Calculated properties

With HSE06, we obtain for L21 MnFe2Si (+1.2% [110]/[001] shear strain) (remark: doubtful: the cells may be in different spin or electronic states, so their differences needn't come from the stated change) a lowest optical phonon at the zone centre (negative if imaginary) of -516.0 cm⁻¹.
With HSE06, we obtain for SrVF6 (R-3m) (+2% biaxial strain in the (11-20) plane, other dimensions held) a lowest optical phonon at the zone centre (negative if imaginary) of 43.24 cm⁻¹.
With PET-OMAD-S (machine-learned potential), we obtain for SrInP (P3m1) a lowest optical phonon at the zone centre (negative if imaginary) of 106.3 cm⁻¹.
Calculations on NbN (Pm-3m) with HSE06 yield a lowest optical phonon at the zone centre (negative if imaginary) of 166.8 cm⁻¹.
With GFN1-xTB (tight binding), we obtain for Rh7Pt (Fm-3m) a lowest optical phonon at the zone centre (negative if imaginary) of 103.9 cm⁻¹.
Calculations on HgAlSBr (Cm) with PBEsol yield a lowest optical phonon at the zone centre (negative if imaginary) of 11.83 cm⁻¹, a mean electronic relative permittivity of 5.204 and a long-wavelength refractive index (mean over directions) of 2.281.
With PET-OMAD-S (machine-learned potential), we obtain for BaNiSn3 (I4mm) (+1% biaxial strain in the (001) plane) a lowest optical phonon at the zone centre (negative if imaginary) of 72.58 cm⁻¹.
With HSE06, we obtain for Al4N3P (Pm) ((001) plane strained biaxially by +1.5%) a lowest optical phonon at the zone centre (negative if imaginary) of 171.0 cm⁻¹.
Calculations on V8Au (I4/mmm) (under biaxial strain of +2% in the (001) plane, other dimensions fixed) with r2SCAN yield a lowest optical phonon at the zone centre (negative if imaginary) of 105.2 cm⁻¹.
With PBEsol, we obtain for CsKPdH2 (I4mm) a lowest optical phonon at the zone centre (negative if imaginary) of 40.43 cm⁻¹.
With PBEsol, we obtain for RhNiMg2 (P4/mmm) a lowest optical phonon at the zone centre (negative if imaginary) of 87.95 cm⁻¹.
Calculations on NaYIn2Br6 (R3) (+3.6% [0001]/[11-20] shear strain) with r2SCAN yield a lowest optical phonon at the zone centre (negative if imaginary) of 25.70 cm⁻¹, a mean electronic relative permittivity of 3.709 and a long-wavelength refractive index (mean over directions) of 1.926.
With PET-OMAD-S (machine-learned potential), we obtain for SrLaAu2P2 (P-3m1) (-1.2% uniaxial strain along [11-20]) a lowest optical phonon at the zone centre (negative if imaginary) of 64.47 cm⁻¹.
With PET-OMAD-S (machine-learned potential), we obtain for Y2Pt3PdSi2 (P3m1) a lowest optical phonon at the zone centre (negative if imaginary) of 68.99 cm⁻¹.